DFT results

Crystal & Symmetry & Case & Theory & Remark & Result \\
\hline
orthorhombic Ga2NP (110) & Pmc21, no. 26 & 9.1 Å thick & HSE & - & E_surf 0.70 J/m2 \\
tetragonal Mg2PdAu4Zn & P4/mmm, no. 123 & neutral Pd antisite on the Au site, 32-atom simulation cell & AM05 & - & DOS within ~0.4 eV of E_F 0.306 states/eV per atom \\
monoclinic Sc5S7 & C2/m, no. 12 & - & r²SCAN+D3(BJ)-ATM & - & DOS within ~0.4 eV of E_F 0.236 states/eV per atom \\
tetragonal Ti4VBi2 (100) & I4/mcm, no. 140 & 10.4 Å thick & GGA-PBEsol & - & work function Φ 4.00 eV \\
hexagonal Ti2PSb & P63/mmc, no. 194 & - & GGA-PBEsol & - & DOS within ~0.4 eV of E_F 0.454 states/eV per atom \\
Z-phase NbCrN & - & Cu-on-Cr substitution, 1/8 substitution & r²SCAN & - & DOS within ~0.4 eV of E_F 0.427 states/eV per atom \\
tetragonal PtNi3 & I4/mmm, no. 139 & - & r²SCAN+rVV10 & doubtful: it includes the strain energy of another functional's geometry & formation energy per atom -0.09 eV/atom \\
hexagonal ScCuIn (11-20) & P63/mmc, no. 194 & 4.5 Å thick & LDA & doubtful: it includes the strain energy of another functional's geometry & E_surf 1.47 J/m2 \\
hexagonal WNi2 (10-10) & P6/mmm, no. 191 & 7.0 Å thick & HISS & - & computed E_g 0.00 eV \\
rhombohedral ScSbSe3 & R3m, no. 160 & isolated sheet, number of layers: 1 & r²SCAN+D3(BJ) & - & formation energy per atom -1.04 eV/atom \\
La3LuTe2SeS & Pm & - & PET-OMAD-S (machine-learned potential) & - & VRH shear modulus G 21.83 GPa; Young's modulus E in the Hill approximation 58.74 GPa; highest Γ-point phonon frequency of the simulation cell 265.5 cm⁻¹; energy of mixing ΔE_mix (reference states: La4Te2SeS and Lu4Te2SeS, both in space group P2/m) 4.582 meV per atom; isotropic Poisson ratio (VRH) 0.346; aggregate compressional wave velocity V_P 3.596 km s⁻¹ \\
orthorhombic RuNiGe4 & Fmmm, no. 69 & neutral Ge-site vacancy, 24-atom simulation cell & HSE & - & DOS within ~0.4 eV of E_F 0.311 states/eV per atom \\
rhombohedral Ni3InSnS2 & R-3m, no. 166 & neutral Sn antisite on the In site, 28-atom simulation cell & HSE & - & DOS within ~0.4 eV of E_F 0.279 states/eV per atom \\
SrPd3CuB & P6/mmm & In substituting for Pd, 1 in 18 & r²SCAN & - & DOS within ~0.4 eV of E_F 0.334 states/eV per atom \\
trigonal Pt5NiAl9 & P3m1, no. 156 & neutral Al-site vacancy (site 4 of 9), 45-atom simulation cell & r²SCAN & - & mean outward displacement of first-shell atoms from the defect site -0.050 angstrom; maximum host-atom displacement 0.057 angstrom \\
orthorhombic Ag3AsSe4 (100) & Pmn21, no. 31 & 4.0 Å thick & GGA-PBEsol & - & computed E_g (direct) 0.612 eV \\
monoclinic InB5P3As3 & Cm, no. 8 & - & r²SCAN+SOC & - & DOS within ~0.4 eV of E_F 0.109 states/eV per atom \\
orthorhombic LaY3Hf3 & Amm2, no. 38 & - & MS0 & - & formation energy per atom 0.16 eV/atom \\
hexagonal BaPdP & P-6m2, no. 187 & - & r²SCAN+SOC & doubtful & DOS within ~0.4 eV of E_F 0.671 states/eV per atom \\
monoclinic In4SnO8 & C2/m, no. 12 & - & SCAN+rVV10 & - & computed largest eigenvalue gap in the neighborhood of the Fermi level 1.561 eV; computed energy gap between occupied and unoccupied states 1.561 eV \\
β-MoSi2 & P6222 & Ga substituting for Mo, 1 in 9 & WC & - & computed energy gap between occupied and unoccupied states 0.000 eV \\
tetragonal Mg3Ru & I4/mmm, no. 139 & - & LDA & - & DOS within ~0.4 eV of E_F 0.568 states/eV per atom \\
tetragonal BaCaPt (100) & P4/nmm, no. 129 & 4.7 Å thick & r²SCAN & - & work function Φ 2.25 eV \\
monoclinic CoRhSb4 & Pc, no. 7 & - & PBEsol+DMFT & - & highest long-lived on-site d-electron moment in the paramagnetic (PM) phase 0.033 Bohr magnetons; largest instantaneous d-shell magnetic moment 1.354 Bohr magnetons; ratio of the quasiparticle effective mass to the band mass 1.128 \\